DFT results

Lu$_{2}$PtPd [Fm$\bar{3}$m] was studied in DFT (LDA), where its DOS within ~0.2 eV of E$_{F}$ equals 0.505 states/eV per atom. SrAg$_{2}$Zn$_{2}$ [I4/mmm] was studied in DFT (r2SCAN), where its DOS within ~0.2 eV of E$_{F}$ equals 0.444 states/eV per atom, its orientationally averaged unscreened plasma frequency equals 5.889 eV, its in-plane Drude plasma frequency equals 6.003 eV, its ω$_{p}$ ∥ c equals 5.653 eV, its mean ρ$_{0}$ × λ over crystal directions equals 12.45 10⁻¹⁶ Ω m² and its ab-plane ρ × λ equals 11.71 10⁻¹⁶ Ω m². Sc$_{3}$Au$_{2}$Zn [P4/mmm] was studied in vdW-DF-cx, where its DOS within ~0.2 eV of E$_{F}$ equals 0.771 states/eV per atom. Within r2SCAN+D3(BJ), BaLaAl2Ge2 [P-3m1] is found to have a DOS within ~0.2 eV of E$_{F}$ of 0.399 states/eV per atom. Within WC, Al2B [P-3m1] is found to have a DOS within ~0.2 eV of E$_{F}$ of 0.267 states/eV per atom. MnV$_{3}$P$_{2}$ [I4mm] was studied in DFT (PBEsol), where its DOS within ~0.2 eV of E$_{F}$ equals 0.814 states/eV per atom, its degree of spin polarisation around E$_{F}$ equals -11.44 %, its C$_{11}$ equals 210.1 GPa, its C$_{12}$ equals 209.8 GPa, its C$_{13}$ equals 122.4 GPa and its C$_{33}$ equals 407.1 GPa. Within DFT (r2SCAN), LaIrSn$_{3}$ [I4mm] is found to have a DOS within ~0.2 eV of E$_{F}$ of 0.319 states/eV per atom, a polycrystalline shear modulus in the Voigt-Reuss-Hill approximation of 29.14 GPa, a Hill-averaged Young's modulus of 78.62 GPa, a C$_{11}$ of 148.0 GPa, a C$_{12}$ of 46.51 GPa and a C$_{13}$ of 63.48 GPa. ScV3O6 [R3] was studied in PBEsol+SOC, where its DOS within ~0.2 eV of E$_{F}$ equals 0.709 states/eV per atom, its highest spin magnetic moment among all atomic sites equals 1.879 μB and its maximum absolute local orbital moment equals 0.045 μB. Within HSEsol, Bi$_{3}$Sb$_{2}$S [P$\bar{3}$m1] is found to have a DOS within ~0.2 eV of E$_{F}$ of 0.528 states/eV per atom. HfPtGa [P6$_{3}$/mmc] was studied in DFT (r2SCAN), where its DOS within ~0.2 eV of E$_{F}$ equals 0.539 states/eV per atom. Within hybrid DFT (HSE06), β-WB [Cmcm] (+2.4% uniaxial strain along [010], other dimensions held) is found to have a DOS within ~0.2 eV of E$_{F}$ of 0.344 states/eV per atom, a ⟨v$_{F}$⟩ of 7.544 10⁵ m/s, an energy relative to the unstrained structure of 9.900 meV/atom and a uniaxial normal stress (compression negative) of 12.40 GPa. Within DFT (PBEsol), ordered In$_{0.2}$Ga$_{0.8}$P$_{0.8}$Sb$_{0.2}$ [R3m] is found to have a DOS within ~0.2 eV of E$_{F}$ of 0.152 states/eV per atom. CaY3Pt4Zn2 [C2] was studied in DFT (LDA), where its DOS within ~0.2 eV of E$_{F}$ equals 0.581 states/eV per atom. Within BEEF-vdW, AlIn$_{2}$Te$_{2}$S$_{2}$ [Cm] is found to have a DOS within ~0.2 eV of E$_{F}$ of 0.293 states/eV per atom. LaAuPdIn [R3m] was studied in DFT (LDA), where its DOS within ~0.2 eV of E$_{F}$ equals 0.640 states/eV per atom and its ⟨v$_{F}$⟩ equals 5.192 10⁵ m/s. Within DFT (r2SCAN), Hf$_{2}$PdAl$_{3}$ [R$\bar{3}$m] (fixed Hf$_{2}$NiAl$_{3}$ cell) is found to have a DOS within ~0.2 eV of E$_{F}$ of 0.736 states/eV per atom, an orientationally averaged unscreened plasma frequency of 3.818 eV, an in-plane Drude plasma frequency of 3.571 eV, an ω$_{p}$ ∥ c of 4.269 eV, a mean ρ$_{0}$ × λ over crystal directions of 14.94 10⁻¹⁶ Ω m² and an ab-plane ρ × λ of 17.60 10⁻¹⁶ Ω m². BaWP$_{3}$ [C2/m] was studied in TASK, where its DOS within ~0.2 eV of E$_{F}$ equals 0.283 states/eV per atom. Zr$_{2}$AuB$_{2}$ [Cmmm] was studied in MS0, where its DOS within ~0.2 eV of E$_{F}$ equals 0.457 states/eV per atom. Within LDA (VWN), WC-type HfS (-2.4% biaxial strain parallel to (11$\bar{2}$0)) is found to have a DOS within ~0.2 eV of E$_{F}$ of 0.072 states/eV per atom. Within r2SCAN+rVV10, ordered Zr$_{0.5}$Ti$_{0.5}$NiGe$_{2}$ [P4mm] (remark: doubtful: the cells may be in different spin or electronic states, so their differences needn't come from the stated change) is found to have a DOS within ~0.2 eV of E$_{F}$ of 0.658 states/eV per atom. La$_{2}$C [P4/mmm] was studied in TM, where its DOS within ~0.2 eV of E$_{F}$ equals 0.833 states/eV per atom and its ⟨v$_{F}$⟩ equals 3.617 10⁵ m/s. Hf$_{2}$VTiN$_{4}$ [Pmm2] was studied in DFT (r2SCAN), where its DOS within ~0.2 eV of E$_{F}$ equals 0.326 states/eV per atom, its degree of spin polarisation around E$_{F}$ equals -2.09 % and its highest spin magnetic moment among all atomic sites equals 1.830 μB. Sc2GaC [R3m] (on the lattice of Ti2GaC) was studied in hybrid DFT (HSE06), where its DOS within ~0.2 eV of E$_{F}$ equals 0.393 states/eV per atom and its ⟨v$_{F}$⟩ equals 4.151 10⁵ m/s. Mn$_{5}$Co [P$\bar{6}$2m] was studied in DFT (r2SCAN), where its DOS within ~0.2 eV of E$_{F}$ equals 1.182 states/eV per atom. CuRh$_{2}$Al [Fm$\bar{3}$m] was studied in DFT (PBEsol), where its DOS within ~0.2 eV of E$_{F}$ equals 0.992 states/eV per atom and its ⟨v$_{F}$⟩ equals 3.445 10⁵ m/s. Within DFT (LDA), Nb$_{2}$C [P$\bar{3}$1m] (fixed W$_{2}$C cell) is found to have a DOS within ~0.2 eV of E$_{F}$ of 0.484 states/eV per atom. Within DFT (PBEsol), BaCaPtAl [R3m] is found to have a DOS within ~0.2 eV of E$_{F}$ of 0.962 states/eV per atom, a ⟨v$_{F}$⟩ of 3.192 10⁵ m/s, a polycrystalline shear modulus in the Voigt-Reuss-Hill approximation of 4.69 GPa, a Hill-averaged Young's modulus of 13.18 GPa, a C$_{11}$ of 47.19 GPa and a C$_{12}$ of 39.55 GPa. Within r2SCAN+SOC, Hf$_{4}$PtZn [Cmmm] is found to have a DOS within ~0.2 eV of E$_{F}$ of 0.625 states/eV per atom. ordered SrNiSi$_{2.5}$Ge$_{0.5}$ [Amm2] was studied in hybrid DFT (HSE06), where its DOS within ~0.2 eV of E$_{F}$ equals 0.254 states/eV per atom. Within OFR2, HfIr$_{2}$In [I4/mmm] is found to have a DOS within ~0.2 eV of E$_{F}$ of 0.223 states/eV per atom and a ⟨v$_{F}$⟩ of 8.894 10⁵ m/s. ZrTi$_{2}$S$_{3}$Se$_{3}$ [P3m1] was studied in HSE06+D3(BJ), where its DOS within ~0.2 eV of E$_{F}$ equals 0.097 states/eV per atom. Within r2SCAN+SOC, BaRhAs$_{2}$ [R$\bar{3}$m] is found to have a DOS within ~0.2 eV of E$_{F}$ of 0.426 states/eV per atom and a ⟨v$_{F}$⟩ of 5.428 10⁵ m/s.